Simulation summary

[PBEsol, harmonic] Li2NiCoO4 (P2/m): lowest optical phonon at Γ (negative if imaginary) by PBEsol = 186 cm⁻¹, highest phonon at Γ without the LO shift by PBEsol = 569 cm⁻¹, lowest phonon among the waves that double the cell (negative if imaginary) by PBEsol = 82 cm⁻¹, most imaginary phonon (negative, or 0 if there is none) by PBEsol = 0 cm⁻¹, top of the phonon spectrum by PBEsol = 599 cm⁻¹, mean phonon frequency by PBEsol = 378 cm⁻¹
[PBEsol, harmonic] NaLi2S (P-3m1), element: Na, at: M: lowest optical phonon at Γ (negative if imaginary) by PBEsol = 57 cm⁻¹, highest phonon at Γ without the LO shift by PBEsol = 401 cm⁻¹, lowest phonon among the waves that double the cell (negative if imaginary) by PBEsol = 23 cm⁻¹, most imaginary phonon (negative, or 0 if there is none) by PBEsol = 0 cm⁻¹, top of the phonon spectrum by PBEsol = 478 cm⁻¹, mean phonon frequency by PBEsol = 235 cm⁻¹